Calculated properties

- NaLaRuH6 (space group F-43m): r2SCAN magnetic moment per atom 0.00 μ_B/atom
- tetragonal TiSnO3 (space group P4mm): r2SCAN+rVV10 magnetic moment per atom 0.00 μ_B/atom
- CaGa4O7 (space group C2/c, #15): r2SCAN+rVV10 magnetic moment per atom 0.00 μ_B/atom
- InAsTe2 (space group R-3m): r2SCAN+rVV10 magnetic moment per atom 0.00 μ_B/atom
- KLiHgS2 (space group P3m1, #156): r2SCAN magnetic moment per atom 0.00 μ_B/atom
- Ag4SiO4 (space group P42/n, #86): r2SCAN magnetic moment per atom 0.00 μ_B/atom
- La2ThBe3Si3 (space group P63/mcm, #193): r2SCAN+rVV10 magnetic moment per atom 0.00 μ_B/atom
- GaSeCl (space group Pnnm, #58): HSE06+D3 magnetic moment per atom 0.00 μ_B/atom
- KGeBr3 (space group R3c): r2SCAN+rVV10 magnetic moment per atom 0.00 μ_B/atom
- NO2Br (space group Pmmn, #59): r2SCAN+D4 magnetic moment per atom 0.00 μ_B/atom
- ordered Ga0.5Al0.5N (space group P3m1, #156): r2SCAN magnetic moment per atom 0.00 μ_B/atom
- Tl2HgS2 (space group Pbam, #55): r2SCAN+rVV10 magnetic moment per atom 0.00 μ_B/atom
- LiRaBr3 (space group R-3c, #167): r2SCAN+rVV10 magnetic moment per atom 0.00 μ_B/atom
- cubic BaMoO3: PBEsol magnetic moment per atom 0.00 μ_B/atom
- Nb2O2IBr3 (space group P1, #1): r2SCAN+D4 magnetic moment per atom 0.00 μ_B/atom
- Li3Cu2In5O10 (space group P2/m, #10): r2SCAN magnetic moment per atom 0.00 μ_B/atom
- Ba2Ti3O8 (space group P4bm, #100): r2SCAN magnetic moment per atom 0.00 μ_B/atom
- NaYTe2 (space group R-3m, #166): r2SCAN+rVV10 magnetic moment per atom 0.00 μ_B/atom
- Li2CuTaSe4 (space group P-42m): r2SCAN magnetic moment per atom 0.00 μ_B/atom
- AcNiSi3 (space group I4mm, #107): r2SCAN magnetic moment per atom 0.00 μ_B/atom
- LiSc2Ir (space group P4/mmm): PBEsol magnetic moment per atom 0.00 μ_B/atom
- ordered K0.5Na0.5H (space group Fd-3m, #227): r2SCAN+rVV10 magnetic moment per atom 0.00 μ_B/atom
- Sr2ScO3Cl (space group P4/nmm, #129): r2SCAN+rVV10 magnetic moment per atom 0.00 μ_B/atom
- NaPb2SbTe4 (space group C2/m): r2SCAN magnetic moment per atom 0.00 μ_B/atom